C17H13AgClN3O4S in P-1 by r²SCAN+rVV10 shifted to the HSE06 gap → refractive index at long wavelengths 1.86, electronic permittivity 3.47, refractive index at 589 nm 1.93, birefringence at long wavelengths 0.310, birefringence at 589 nm 0.358, Abbe number 15
NiGa2TeO6 in C2/c by r²SCAN+U shifted to the HSE06 gap → refractive index at long wavelengths 2.06, electronic permittivity 4.22, refractive index at 589 nm 2.11, birefringence at long wavelengths 0.100, birefringence at 589 nm 0.113, Abbe number 25
C11H15N3OS in P-1 by r²SCAN+rVV10 shifted to the HSE06 gap → refractive index at long wavelengths 1.76, electronic permittivity 3.10, refractive index at 589 nm 1.81, birefringence at long wavelengths 0.397, birefringence at 589 nm 0.476, Abbe number 18
N2S3O2 in C2/c by r²SCAN+rVV10 shifted to the HSE06 gap → refractive index at long wavelengths 2.24, electronic permittivity 5.00, refractive index at 589 nm 2.75, birefringence at long wavelengths 1.248, birefringence at 589 nm 2.216, onset of direct absorption at 1 per μm 2.30 eV
germanium diarsenide in Pbam by r²SCAN+rVV10 shifted to the HSE06 gap → refractive index at long wavelengths 3.58, electronic permittivity 12.8, refractive index at 589 nm 4.22, birefringence at long wavelengths 0.074, birefringence at 589 nm 0.420, onset of direct absorption at 1 per μm 1.47 eV
K3AgCo2Br8 in P-3m1 by r²SCAN+U+rVV10 shifted to the HSE06 gap → refractive index at long wavelengths 1.78, electronic permittivity 3.16, refractive index at 589 nm 1.82, birefringence at long wavelengths 0.034, birefringence at 589 nm 0.035, Abbe number 23
C13H13F3O2 in P-1 by r²SCAN+rVV10 shifted to the HSE06 gap → refractive index at long wavelengths 1.65, electronic permittivity 2.73, refractive index at 589 nm 1.68, birefringence at long wavelengths 0.193, birefringence at 589 nm 0.213, Abbe number 36
RbIF2 in R-3m by r²SCAN shifted to the HSE06 gap → refractive index at long wavelengths 1.58, electronic permittivity 2.49, refractive index at 589 nm 1.60, birefringence at long wavelengths 0.228, birefringence at 589 nm 0.246, Abbe number 36
lithium trivanadate in P21/m by r²SCAN shifted to the HSE06 gap → refractive index at long wavelengths 2.31, electronic permittivity 5.32, refractive index at 589 nm 2.43, birefringence at long wavelengths 0.283, birefringence at 589 nm 0.342, Abbe number 13
BaBi6O4(PO4)4 in P-1 by r²SCAN shifted to the HSE06 gap with spin–orbit coupling → refractive index at long wavelengths 2.05, electronic permittivity 4.20, refractive index at 589 nm 2.11, birefringence at long wavelengths 0.058, birefringence at 589 nm 0.066, Abbe number 25
Bi2SeS2 in Immm by r²SCAN+rVV10 shifted to the HSE06 gap → refractive index at long wavelengths 3.81, electronic permittivity 14.5, refractive index at 589 nm 4.86, birefringence at long wavelengths 0.193, birefringence at 589 nm 1.403, onset of direct absorption at 1 per μm 1.38 eV
Na6PuO6 in R-3 by r²SCAN shifted to the HSE06 gap → refractive index at long wavelengths 1.79, electronic permittivity 3.20, refractive index at 589 nm 1.84, birefringence at long wavelengths 0.002, birefringence at 589 nm 0.007, Abbe number 18
CsK4I5 in Immm by r²SCAN shifted to the HSE06 gap with spin–orbit coupling → refractive index at long wavelengths 1.72, electronic permittivity 2.95, refractive index at 589 nm 1.76, birefringence at long wavelengths 0.003, birefringence at 589 nm 0.004, Abbe number 26
K2SbF6 in P42/mnm by r²SCAN shifted to the HSE06 gap → refractive index at long wavelengths 1.49, electronic permittivity 2.22, refractive index at 589 nm 1.39, birefringence at long wavelengths 0.015, birefringence at 589 nm 0.047, onset of direct absorption at 1 per μm 1.65 eV
YZr5Si5O20(PO4) in C222 by r²SCAN shifted to the HSE06 gap → refractive index at long wavelengths 1.86, electronic permittivity 3.48, refractive index at 589 nm 1.89, birefringence at long wavelengths 0.076, birefringence at 589 nm 0.079, Abbe number 52
RuOCl2 in Immm by r²SCAN+rVV10 shifted to the HSE06 gap → refractive index at long wavelengths 3.37, electronic permittivity 11.4, birefringence at long wavelengths 2.588, birefringence at 589 nm 11.662, onset of direct absorption at 1 per μm 2.09 eV, calculated onset above band gap 0.00 eV
Cs2KRhF6 in Fm-3m by r²SCAN shifted to the HSE06 gap → refractive index at long wavelengths 1.56, electronic permittivity 2.43, refractive index at 589 nm 1.57, Abbe number 69, onset of direct absorption at 1 per μm 7.82 eV, calculated onset above band gap 3.18 eV
CuNiPt2O6 in Cmmm by r²SCAN+U shifted to the HSE06 gap → refractive index at long wavelengths 2.65, electronic permittivity 7.01, refractive index at 589 nm 2.81, birefringence at long wavelengths 0.133, birefringence at 589 nm 0.172, onset of direct absorption at 1 per μm 2.95 eV
RbPbVBr6 in C2 by r²SCAN+U+rVV10 shifted to the HSE06 gap → refractive index at long wavelengths 1.93, electronic permittivity 3.71, refractive index at 589 nm 2.14, birefringence at long wavelengths 0.106, birefringence at 589 nm 0.315, onset of direct absorption at 1 per μm 2.15 eV
Ca3Cd(CO3)4 in R32 by r²SCAN shifted to the HSE06 gap → refractive index at long wavelengths 1.65, electronic permittivity 2.71, refractive index at 589 nm 1.66, birefringence at long wavelengths 0.168, birefringence at 589 nm 0.177, Abbe number 56
bismuth pyrotitanate in Ima2 by r²SCAN shifted to the HSE06 gap → refractive index at long wavelengths 2.41, electronic permittivity 5.80, refractive index at 589 nm 2.52, birefringence at long wavelengths 0.019, birefringence at 589 nm 0.024, Abbe number 17
monoclinic lanthanum dititanate by r²SCAN shifted to the HSE06 gap → refractive index at long wavelengths 2.18, electronic permittivity 4.75, refractive index at 589 nm 2.24, birefringence at long wavelengths 0.055, birefringence at 589 nm 0.060, Abbe number 28
C6H4N6 in P21/c by r²SCAN+rVV10 shifted to the HSE06 gap → refractive index at long wavelengths 1.94, electronic permittivity 3.75, refractive index at 589 nm 2.02, birefringence at long wavelengths 0.375, birefringence at 589 nm 0.424, Abbe number 15
C7H12O2 in P21 by r²SCAN+rVV10 shifted to the HSE06 gap → refractive index at long wavelengths 1.57, electronic permittivity 2.45, refractive index at 589 nm 1.58, birefringence at long wavelengths 0.090, birefringence at 589 nm 0.095, Abbe number 69